Compound; Symmetry; System; Method; Remark; Result
Sc2CoAgSn2; No. 26; (011) surface; r2SCAN+rVV10; -; surface energy 1.2 J/m2
Sc3Sb2Te; No. 164; -; r2SCAN; -; bulk modulus 68 GPa
TlSbP2S6; No. 4; (001) surface; r2SCAN+rVV10; -; surface energy 0.3 J/m2
LiCaNi2Ge2; No. 164; (0001) surface; PET-MAD, on structures that it relaxed and DFT didn't; on the Ca side of (0001), next to Ca and Ni; energy of H2's fragments side by side by a learned potential, which relaxed the structures -0.73 eV